Calculated properties

Within PBEsol, for its lowest face, Cu2IrLa4Si3HCl (R3m) is found to have a surface energy of 0.46 J/m² and a work function of 3.39 eV.

Within r²SCAN+rVV10, for its lowest face, Zr4TlTe5 (P-6m2) is found to have a surface energy of 0.36 J/m² and a work function of 3.32 eV.

Ti2GeSi3 (Pmma) was studied in r²SCAN, for its lowest face, where its surface energy equals 1.15 J/m² and its work function equals 4.16 eV.

Within r²SCAN, for its lowest face, Ca3Ge4 (Immm) is found to have a surface energy of 0.52 J/m² and a work function of 2.15 eV.

Within r²SCAN, for its lowest face, TiTa2N4 (R-3m) is found to have a surface energy of 0.97 J/m² and a work function of 6.60 eV.

Ba2Zr2Al7 (P-3m1) was studied in r²SCAN, for its lowest face, where its surface energy equals 0.17 J/m² and its work function equals 2.32 eV.

Within PBEsol, for its lowest face, Ba5LaTh25P32 (P2/m) is found to have a surface energy of 0.67 J/m².

Within r²SCAN, for its lowest face, Hf10Ge4Si8SbTe (Pmm2) is found to have a surface energy of 0.29 J/m² and a work function of 4.95 eV.

Within r²SCAN+rVV10, for its lowest face, InRh2P2 (I4/mmm) is found to have a surface energy of 0.33 J/m² and a work function of 4.02 eV.

Within r²SCAN, for its lowest face, Y4LaBaO8 (Pmn21) is found to have a surface energy of 0.58 J/m² and a work function of 1.86 eV.

Within r²SCAN+U, for its lowest face, PtNiBa2O6 (P21/m) is found to have a surface energy of 0.60 J/m² and an ionisation energy of the face of 3.82 eV.

Within r²SCAN, for its lowest face, InY7N7 (P4/mmm) is found to have a surface energy of 0.37 J/m² and a work function of 3.44 eV.